DFT results

When ZnO (wurtzite, P63mc) is measured, the bulk modulus is 139 GPa. LDA predicts that ZnO [No. 216] has an incompressibility of 163 GPa.
PBE gives NbSn3S8 [No. 166] an incompressibility of 35 GPa.
MACE-MPA-0 (machine-learned potential) predicts that AlW7 [Cmmm] has an incompressibility of 316 GPa.
rigid-ion Morse (force field) predicts that MgZnGe2O6 [No. 146] has an incompressibility of 189 GPa.
PBE+D3(BJ) predicts that In2SeS [No. 164] has an incompressibility of 28 GPa.
Measurements on Cu (Fm-3m) find a bulk modulus of 140 GPa (cold-drawn). ADP (force field) gives Cu [Fm-3m] an incompressibility of 140 GPa.
Measurements on PbSe (Fm-3m) find a bulk modulus of 54.1 GPa (298 K). vdW-DF-cx gives PbSe [Cmcm] an incompressibility of 40 GPa.
PET-OMat-S (machine-learned potential) predicts that GaBP2 [R3m] (on the lattice of AlBP2) has an incompressibility of 100 GPa.